With r2SCAN and r2SCAN+rVV10, we obtain for PbC12N4H10Cl2 (P-1) an electronic permittivity of 3.42, an ionic permittivity of 3.08, a refractive index of 1.85, a birefringence of 0.554, a reflectance below the gap of 0.089 and an electronic polarisability of 38.5 Å³ per formula unit.
With HSE, we obtain for Y13Gd3O24 (C2) an electronic permittivity of 3.54, a refractive index of 1.88, a birefringence of 0.001, a reflectance below the gap of 0.094 and an electronic polarisability of 66.1 Å³ per formula unit.